rev-vdW-DF2 run on reaction AlBr* → Al* + Br* on Al-terminated D023-ZrAl3(110) finished: Al-Br distance in the transition state (breaking bond) = 2.96 Å, magnitude of the transition state's imaginary frequency (rigid slab) = 33 cm-1, net Bader charge on the adsorbate in the transition state = -0.60 e, zero-point correction to the forward barrier = -0.01 eV